DFT results

vdW-DF-cx predicts that I6 Na2 Pd1 (No. 148) has a reciprocal of the direction-averaged inverse hole effective mass of 0.521 m₀.
PBEsol predicts that Ba1 Ca1 Mn1 O4 (No. 107) has a reciprocal of the direction-averaged inverse hole effective mass of 1.679 m₀, a shear modulus (VRH average) of 61.11 GPa, an E_Hill of 154.0 GPa, an ω_max(Γ) of the simulation cell of 751.9 cm-1, a largest single-site spin moment (m_max) of 2.365 μ_B and a VRH Poisson's ratio of 0.260.
rev-vdW-DF2 predicts that 4H-gallium selenide (+2.4% uniaxial strain along [1-100], other dimensions held) has a strain energy Es of 3.593 meV/atom and a σ (uniaxial, tension positive) of 2.035 GPa.
PBEsol predicts that Co3 Fe3 Pd2 (No. 99) (at 3 GPa) has a net magnetic moment μ of 1.7 μB per atom.
LAK gives Ag1 Br7 K2 (No. 139) a reciprocal of the direction-averaged inverse hole effective mass of 0.391 m₀.
HSE06 predicts that Ni2P2O7 (C2/m) has a calculated VBM–CBM gap of 4.9 eV.
HISS gives sphalerite zinc telluride (+1.2% shear strain between [110] and [001]) a calculated VBM–CBM gap of 2.6 eV. In experiments on unstrained ZnTe (F-43m), the band gap is 2.26 eV (bulk).
MACE-MPA-0 (machine-learned potential) predicts that PZT 50/50 (No. 25) (-1.5% biaxial strain in the (001) plane) (remark: doubtful: it relaxed to a cell whose proportions differ from the given one's by over 8%) has a strain energy Es of 1.146 meV/atom and an average of the two in-plane principal stresses (tension taken as positive) of -1.009 GPa.
r2SCAN gives Ru6 Ti5 (No. 71) (+2% biaxial strain in the (100) plane) an average volume per atom of 15 Å^3/atom.
CAM-B3LYP gives Cu2ScInO4 (R-3m) an average volume per atom of 13 Å^3/atom.
r2SCAN predicts that MgVF6 (C2/m) (-1% biaxial strain in the (100) plane) has a net magnetic moment μ of 0.1 μB per atom.
r2SCAN predicts that B6 La1 Y2 (No. 166) (+3% biaxial strain in the (0001) plane, other dimensions held) (remark: doubtful) has a strain energy Es of 13.56 meV/atom.